* amorphous Al2O3 with 7.2×10¹⁴ OH/cm², reaction O-H* + Ru(EtCp)(NC4H4) → O-Ru(EtCp)* + pyrrole (Ru(EtCp)(NC4H4) = (ethylcyclopentadienyl)(pyrrolyl)ruthenium), 1.11 nm² supercell: optB88-vdW//r²SCAN+rVV10 (remark: r2SCAN+rVV10 missed its lab check on barriers; a lower path may exist; one patch of a glass that a learned potential made; the slab has a lower form) transition-state energy relative to the adsorbed state 1.71 eV, transition-state level, with the zero of energy at the separated reactants -0.47 eV
* clean Si(001)-2×1, reaction SiH4(g) → SiH3* + H* (dissociative adsorption) at facing atoms of two dimer rows (bare Si and bare Si), 2.36 nm² cell: r²SCAN+rVV10 (remark: this method missed its lab check on barriers; a state with two lone dangling bonds may have a lower, spin-polarized form) forward reaction barrier from the adsorbed state 0.03 eV, ΔE‡ measured from the infinitely separated reactants -0.40 eV, reverse barrier 1.67 eV, overall kinetic barrier (largest cumulative energy climb between any state and a later one) 0.03 eV
* α-cristobalite SiO2(101) with 4.9 single silanols per nm², etch step (*O)3SiCl + HF(g) → (*O)2SiClF + *OH (HF breaking the Si-O back bond), 1.63 nm² cell: HSE06-D3(BJ)//r²SCAN+rVV10 (remark: r2SCAN+rVV10 missed its lab check on barriers) ΔE‡ relative to the adsorbed reactants 1.65 eV, transition-state energy minus the sum of the isolated reactant energies 1.05 eV, reverse barrier 0.37 eV
* Si-H/NH-terminated β-Si3N4(0001) (6.0 and 6.0 nm⁻², respectively), reaction Si-H* + SiMe3(NMe2) → Si-NMe2* + SiHMe3 (SiMe3(NMe2) = (dimethylamino)trimethylsilane), 1.50 nm² supercell: rev-vdW-DF2//r²SCAN+rVV10 (remark: r2SCAN+rVV10 missed its lab check on barriers) transition-state energy relative to the adsorbed state 2.17 eV, transition-state level, with the zero of energy at the separated reactants 1.65 eV
* GaN(10-10) slab whose top Ga atoms each carry one NH2 and whose top N atoms each carry one H, reaction N-GaMe2* + NH2 → N-GaMe(CH2)* + NH3 (hydrogen abstraction by a radical; following N-H* + GaMe3 → N-GaMe2* + CH4; the grafted Ga is bonded to one N and one NH2 of the surface), 0.99 nm² supercell: r²SCAN+rVV10 (remark: not checked against measurements) barrier height ΔE‡ referenced to the adsorbed reactant state 0.17 eV, energy of the activated complex with the isolated reactants taken as zero -0.06 eV, activation barrier for the reverse reaction, starting from the adsorbed products 0.66 eV, overall barrier for reaction and desorption, taken as the largest uphill energy difference from any earlier to any later state 0.33 eV
* Si0.5Ge0.5(100)-(2×1):Cl (one Cl per dimer atom), etch step (*Ge)2SiCl2 + HCl(g) → (*Ge)SiCl3 + *GeH (HCl breaking the Si-Ge back bond; once the site has reacted with 1 Cl2), at the silicon atom that originally has 2.03 and 2.09 Å Si-Cl bonds and 2.37 and 2.43 Å Si-Ge bonds, losing the 2.37 Å bond, 1.22 nm² per cell: rev-vdW-DF2//r²SCAN+rVV10 (remark: r2SCAN+rVV10 missed its lab check on barriers; a lower path may exist; includes the strain of a crowded layer; one random arrangement of the alloy; other bonds change too) ΔE‡ relative to the adsorbed reactants 1.49 eV, transition-state energy minus the sum of the isolated reactant energies 1.31 eV, reverse barrier 1.35 eV, Ea,overall (largest value of later-state energy minus earlier-state energy) 1.49 eV
* clean TiN(100), reaction RuCp2 → C10H9Ru* + H* (by C-H scission, with the H going to the surface's N; RuCp2 = bis(cyclopentadienyl)ruthenium) at a full inhibitor layer of aniline (bound by aniline → C6H6N* + ½ H2; 4.5 per nm²), 1.78 nm² supercell: optB88-vdW//r²SCAN+rVV10 (remark: not checked against measurements; from a constrained structure, not a true saddle; its electronic state is in doubt) transition-state energy relative to the adsorbed state 4.90 eV
* H-covered Si(001)-2×1, with one C atom just under the site, reaction Si2H6(g) + H* → SiH3* + SiH4(g) (exchange with a surface group; the molecule's Si atom gives one of its own H atoms to the leaving group, and takes the surface's) at a surface Si atom, 2.36 nm² cell: ωB97M-V//r²SCAN+rVV10 with a CCSD(T) cluster correction (remark: not checked against measurements) forward reaction barrier from the adsorbed state 2.10 eV, ΔE‡ measured from the infinitely separated reactants 1.67 eV, Ea,rev (from adsorbed products) 2.10 eV, energetic span of the reaction path, desorption included (largest rise from any state to a later one) 2.10 eV
* F-terminated Ge(111) (one F per surface Ge atom), etch step (*Ge)2GeF2 + HF(g) → (*Ge)GeF3 + *GeH (HF breaking the Ge-Ge back bond; once the site has reacted with 1 F2), 1.25 nm² surface cell: HSE06-D3(BJ)//r²SCAN+rVV10 (remark: r2SCAN+rVV10 missed its lab check on barriers; an adsorbed atom starts beneath the surface; other bonds change too) ΔE‡ relative to the adsorbed reactants 1.44 eV, transition-state energy minus the sum of the isolated reactant energies 1.17 eV, reverse barrier 0.94 eV, Ea,overall (largest value of later-state energy minus earlier-state energy) 1.44 eV
* a-HfO2 with 6.7 F/nm², reaction F* + BuSH → SBu* + HF (BuSH = butanethiol), 1.19 nm² supercell: HSE06-D3(BJ)//r²SCAN+rVV10 (remark: r2SCAN+rVV10 missed its lab check on barriers; includes a rearrangement of the surface; one patch of a glass that a learned potential made; the slab has a lower form) transition-state energy relative to the adsorbed state 1.38 eV
* bare Cu(111) slab, reaction Ta(NMe2)5 → C10H29N5Ta* + H* (by C-H scission; Ta(NMe2)5 = pentakis(dimethylamido)tantalum), 0.88 nm² supercell: optB88-vdW//r²SCAN+rVV10 (remark: r2SCAN+rVV10 missed its lab check on barriers; crowded by its periodic images) transition-state energy relative to the adsorbed state 0.75 eV, transition-state level, with the zero of energy at the separated reactants -0.59 eV
* adsorbate-free monoclinic ZrO2(-111), reaction SiMe3(NMe2) → SiMe3* + NMe2* (dissociative adsorption), 1.33 nm² surface cell: r²SCAN+rVV10 (remark: this method missed its lab check on barriers; a lower path may exist) forward reaction barrier from the adsorbed state 0.99 eV, ΔE‡ measured from the infinitely separated reactants -0.35 eV, reverse barrier 0.63 eV, overall kinetic barrier (largest cumulative energy climb between any state and a later one) 0.99 eV